Simulation summary

the exchange reaction Al(CH3)2Cl(g) + AlH3(g) → AlH(CH3)2(g) + AlH2Cl(g) was studied in PBE0-D3(BJ)//ωB97X-D3(BJ) (remark: not checked against measurements), where its molar reaction enthalpy ΔrH at T = 298 K equals 9.5 kJ mol⁻¹.
the gas-phase reaction AlH2Cl → AlH2 + Cl was studied in CCSD(T)//PBE0-D3(BJ) (remark: not checked against measurements), where its enthalpy change for the reaction at 298 K equals 497.7 kJ mol⁻¹.
the gas-phase reaction Ga(acac)3 + H2O → Ga(OH)(acac)2 + Hacac (acac: acetylacetonato) was studied in PBE0-D3(BJ) (remark: not checked against measurements), where its ΔH(298 K) of reaction equals 54.0 kJ mol⁻¹ and its reaction entropy change at 298 K, 1 bar equals 65 J/(mol K).
Within CCSD(T)//ωB97X-D3(BJ), the gas-phase protolysis MoCl5 + H2O2 → Mo(OOH)Cl4 + HCl (remark: the same calculation in ωB97M-V missed its lab check on transition metals' reaction enthalpies) is found to have a molar reaction enthalpy ΔrH at T = 298 K of -26.8 kJ mol⁻¹.
the gas-phase reaction CrO2Cl2 + H2O → CrO2Cl(OH) + HCl was studied in r2SCAN-D4//PBE0-D3(BJ) (remark: not checked against measurements), where its ΔH(298 K) of reaction equals 14.5 kJ mol⁻¹.
Within r2SCAN-D4//ωB97X-D3(BJ), the gas-phase protolysis Ta((CH3)3CN)(N(CH3)2)3 + HCl → Ta((CH3)3CN)(N(CH3)2)2Cl + HN(CH3)2 (remark: the same calculation in ωB97M-V missed its lab check on transition metals' reaction enthalpies) is found to have a molar reaction enthalpy ΔrH at T = 298 K of -95.9 kJ mol⁻¹.
Within r2SCAN+rVV10//PBE0-D3(BJ), the gas-phase reaction Al(C2H5)2(MeCp) → Al(MeCp) + CH3CH2CH2CH3 (remark: not checked against measurements) is found to have an enthalpy change for the reaction at 298 K of 32.8 kJ mol⁻¹.
Within ωB97M-V//PBE0-D3(BJ), the gas-phase reaction Bi(NiPr2)3 → BiH(NiPr2)2 + iPrN=CMe2 (remark: not checked against measurements) is found to have a ΔH(298 K) of reaction of 52.7 kJ mol⁻¹, a Gibbs energy change on reaction at 298 K and 1 bar of -15 kJ mol⁻¹, a Gibbs energy change on reaction at 500 K and 1 bar of -62 kJ mol⁻¹ and a Gibbs energy change on reaction at 700 K and 1 bar of -108 kJ mol⁻¹.
Within r2SCAN-D4//ωB97X-D3(BJ), the gas-phase reaction WCl5 + cyclo[OSiH2OSiH2OSiH2] → W(OSiH2OSiH2OSiH2Cl)Cl4 (second reactant: a molecular model of a siloxane ring of three Si; surface modeled: silica) (remark: not checked against measurements; the new group bends back onto the metal, which a surface may not allow; strong spin-orbit coupling is left out; the bond is only partly broken in the product) is found to have a molar reaction enthalpy ΔrH at T = 298 K of -53.5 kJ mol⁻¹.
the exchange reaction TiBr4(g) + SiH2Cl2(g) → TiHBr3(g) + SiHBrCl2(g) was studied in PBE0-D3(BJ)//ωB97X-D3(BJ) (remark: not checked against measurements), where its molar reaction enthalpy ΔrH at T = 298 K equals 89.4 kJ mol⁻¹.
Within CCSD(T)//PBE0-D3(BJ), the gas-phase reaction SiH3Et → SiH4 + C2H4 (remark: not checked against measurements) is found to have a ΔH(298 K) of reaction of 117.6 kJ mol⁻¹.
Within r2SCAN-D4//PBE0-D3(BJ), the gas-phase reaction InH2(NHtBu) → InH2(NH2) + Me2C=CH2 (remark: not checked against measurements) is found to have a ΔH(298 K) of reaction of 61.6 kJ mol⁻¹.
the gas-phase reaction CH3NH2 → CH3 + NH2 was studied in optB88-vdW//PBE0-D3(BJ), where its enthalpy change for the reaction at 298 K equals 345.5 kJ mol⁻¹.
the gas-phase reaction AlH2(iPr-amd) → AlH2(CH3) + CH3CH(CH3)NCNCH(CH3)CH3 (iPr-amd: N,N'-diisopropylacetamidinate) was studied in ωB97M(2)//PBE0-D3(BJ) (remark: not checked against measurements), where its enthalpy change for the reaction at 298 K equals 269.4 kJ mol⁻¹.
Within PBE0-D3(BJ)//ωB97X-D3(BJ), the gas-phase protolysis Si(CH3)3(N(CH3)2) + N2H4 → Si(CH3)3(NHNH2) + HN(CH3)2 is found to have a molar reaction enthalpy ΔrH at T = 298 K of -2.2 kJ mol⁻¹.
the gas-phase protolysis Ru(C2H5)Cp(CO)2 + HCl → RuCpCl(CO)2 + C2H6 was studied in PW6B95-D3(BJ)//ωB97X-D3(BJ) (remark: the same calculation in ωB97M-V missed its lab check on transition metals' reaction enthalpies), where its molar reaction enthalpy ΔrH at T = 298 K equals -99.7 kJ mol⁻¹.
the exchange reaction RhCl(PF3)2(g) + Zn(C2H5)2(g) → Rh(C2H5)(PF3)2(g) + Zn(C2H5)Cl(g) was studied in ωB97M-V//ωB97X-D3(BJ) (remark: not checked against measurements), where its molar reaction enthalpy ΔrH at T = 298 K equals -98.0 kJ mol⁻¹, its reaction Gibbs free energy (T = 100 °C, p = 1 bar) equals -91.3 kJ mol⁻¹, its reaction Gibbs free energy (T = 200 °C, p = 1 bar) equals -89.9 kJ mol⁻¹, its reaction Gibbs free energy (T = 300 °C, p = 1 bar) equals -88.4 kJ mol⁻¹ and its reaction Gibbs free energy (T = 400 °C, p = 1 bar) equals -87.1 kJ mol⁻¹.
Within ωB97M(2)//PBE0-D3(BJ), the gas-phase reaction AlCl2(NHtBu) → AlCl2(NH2) + Me2C=CH2 (remark: not checked against measurements) is found to have a ΔH(298 K) of reaction of 61.6 kJ mol⁻¹.
Within r2SCAN-D4//PBE0-D3(BJ), the gas-phase reaction SiEtF3 → SiHF3 + C2H4 (remark: not checked against measurements) is found to have a ΔH(298 K) of reaction of 151.5 kJ mol⁻¹.
Within r2SCAN-D4//PBE0-D3(BJ), the gas-phase reaction Ni(dmap)2 + H2 → NiH(dmap) + Hdmap (dmap: 1-dimethylamino-2-propoxo) (remark: not checked against measurements; a ground state's spin is unsure) is found to have a ΔH(298 K) of reaction of 170.6 kJ mol⁻¹.
the gas-phase reaction Mg(iPr-amd)2 + HF → MgF(iPr-amd) + HiPr-amd (iPr-amd: N,N'-diisopropylacetamidinato) was studied in ωB97M(2)//PBE0-D3(BJ) (remark: not checked against measurements), where its ΔH(298 K) of reaction equals -6.9 kJ mol⁻¹.
Within ωB97M-V//ωB97X-D3(BJ), the gas-phase reaction C6H5NH2 + Si(OCH3)(OSiH3)3 → CH3OH + Si(OSiH3)3(NHC6H5) (second reactant: a molecular model of a methoxy group; surface modeled: silica) (remark: not checked against measurements) is found to have a molar reaction enthalpy ΔrH at T = 298 K of 39.7 kJ mol⁻¹, a reaction Gibbs free energy (T = 100 °C, p = 1 bar) of 51.6 kJ mol⁻¹, a reaction Gibbs free energy (T = 200 °C, p = 1 bar) of 54.5 kJ mol⁻¹, a reaction Gibbs free energy (T = 300 °C, p = 1 bar) of 57.5 kJ mol⁻¹ and a reaction Gibbs free energy (T = 400 °C, p = 1 bar) of 60.4 kJ mol⁻¹.
Within CCSD(T)//PBE0-D3(BJ), the gas-phase reaction Al(N(CH3)2)3 → AlH(N(CH3)2)2 + CH3NCH2 (remark: not checked against measurements) is found to have an enthalpy change for the reaction at 298 K of 164.9 kJ mol⁻¹.
Within optB88-vdW//PBE0-D3(BJ), the gas-phase reaction CH3CH2CH3 → CH3CHCH3 + H (remark: not checked against measurements) is found to have an enthalpy change for the reaction at 298 K of 399.0 kJ mol⁻¹.
Within PBE0-D3(BJ)//ωB97X-D3(BJ), the gas-phase reaction Si(OCH3)3(CH2CH2CH3) + SiF(OSiH3)3 → SiF(OCH3)2(CH2CH2CH3) + Si(OCH3)(OSiH3)3 (second reactant: a molecular model of a fluoride; surface modeled: silica) (remark: not checked against measurements) is found to have a molar reaction enthalpy ΔrH at T = 298 K of -9.4 kJ mol⁻¹.
Within CCSD(T)//PBE0-D3(BJ), the gas-phase reaction SiHCl3 + HF → SiFCl3 + H2 is found to have a ΔH(298 K) of reaction of -126.4 kJ mol⁻¹.
the gas-phase reaction C6H5NH2 + cyclo[CH2SiH2CH2SiH2] → C6H5NHSiH2CH2SiH2CH3 (second reactant: a molecular model of a carbosilane ring of two Si; surface modeled: a low-k organosilicate) was studied in ωB97M-V//ωB97X-D3(BJ) (remark: not checked against measurements), where its molar reaction enthalpy ΔrH at T = 298 K equals -142.1 kJ mol⁻¹, its reaction Gibbs free energy (T = 100 °C, p = 1 bar) equals -83.8 kJ mol⁻¹, its reaction Gibbs free energy (T = 200 °C, p = 1 bar) equals -67.0 kJ mol⁻¹, its reaction Gibbs free energy (T = 300 °C, p = 1 bar) equals -50.0 kJ mol⁻¹ and its reaction Gibbs free energy (T = 400 °C, p = 1 bar) equals -33.1 kJ mol⁻¹.
Within RPBE//PBE0-D3(BJ), the gas-phase reaction TaBr4 → TaBr3 + Br (remark: not checked against measurements; a ground state's spin is unsure) is found to have an enthalpy change for the reaction at 298 K of 344.8 kJ mol⁻¹.
the gas-phase reaction cyclo[C(CHCH2)CHCHCHCHCH] → cyclo[C(CCH2)CHCHCHCHCH] + H was studied in r2SCAN-D4//PBE0-D3(BJ), where its enthalpy change for the reaction at 298 K equals 402.0 kJ mol⁻¹.
the protolytic cleavage of a ligand from NbF5 by (CH3)3CNH2 yielding Nb((CH3)3CNH)F4 and HF in the gas phase was studied in PW6B95-D3(BJ)//ωB97X-D3(BJ) (remark: the same calculation in ωB97M-V missed its lab check on transition metals' reaction enthalpies), where its molar reaction enthalpy ΔrH at T = 298 K equals 42.6 kJ mol⁻¹.
the gas-phase reaction AlH2(CH3O) → AlH(CH3O) + H was studied in r2SCAN+rVV10//PBE0-D3(BJ) (remark: not checked against measurements), where its enthalpy change for the reaction at 298 K equals 335.3 kJ mol⁻¹.
Within PBE0-D3(BJ), the gas-phase reaction Rh(EtCp)(cod) → Rh(cod) + EtCp (cod: 1,5-cyclooctadiene) (remark: not checked against measurements) is found to have an enthalpy change for the reaction at 298 K of 377.4 kJ mol⁻¹ and a ΔS at 298 K and 1 bar of 219 J/(mol K).